LaPd₂In (P6₃/mmc, #194), at the r2SCAN equilibrium geometry | HSE06 + Boltzmann transport with a constant mean free path (remark: the same calculation in r2SCAN missed its lab check) | apparent carrier density from the size of the mean Hall coefficient at 295 K 2.68 ×10²² cm⁻³ | Hall mobility at 295 K per nm of mean free path 1.68 cm²/(V s)
the reaction CHNH2* → CHNH* + H* on Al-terminated Al3Ti(110) | RPBE//rev-vdW-DF2 (remark: not checked against measurements) | reaction energy (each species adsorbed separately) -0.08 eV
amorphous In-Ga-Zn oxide (In:Ga:Zn = 2:1:1), Zn atom (bonded to 4 O; 2.60 Å from the defect) at an O vacancy holding one H (charge +1; as H on metal; the missing O was bonded to 3 In and 1 Zn; nearest metals In at 1.9 Å, In at 2.5 Å, Zn at 2.6 Å, In at 2.7 Å and In at 3.3 Å) | DFT (r2SCAN) (remark: not checked against measurements; a learned potential made the glass; includes a lasting rearrangement of the glass; without the cell's charged background, about 0.2 eV higher per unit of positive charge; with the core hole its sign may differ) | initial-state Zn 1s binding-energy shift (relative to its element's mean in the defect-free film) 0.28 eV | initial-state Zn 1s binding-energy shift (relative to the same atom without the defect) 0.48 eV
amorphous ternary oxide containing gallium and zinc in a mole ratio of 2 to 1, O atom (bonded to 2 Ga and 1 Zn; 2.82 Å from the defect) at an O vacancy holding one H (charge +1; as H on metal; the missing O was bonded to 3 Ga; nearest metals Ga at 1.8 Å, Ga at 2.0 Å, Ga at 2.3 Å, Ga at 3.3 Å and Zn at 3.4 Å) | DFT (r2SCAN) (remark: not checked against measurements; a learned potential made the glass; without the cell's charged background, about 0.2 eV higher per unit of positive charge; with the core hole its sign may differ) | initial-state O 1s binding-energy shift (relative to its element's mean in the defect-free film) -0.44 eV | initial-state O 1s binding-energy shift (relative to the same atom without the defect) 0.08 eV